Calculated properties

Compound  Symmetry  Case  Theory  Result
InScO3  P63/mmc  (11-20) surface, 5.1 Å film  GGA-PBEsol  ionization energy 5.4 eV
Hf4GaGeC2  P-6m2  zirconium-for-hafnium substitution (site 2 of 2), 1/16 substitution  HSE03  density of states within about 0.4 eV of the Fermi level 0.282 states/eV per atom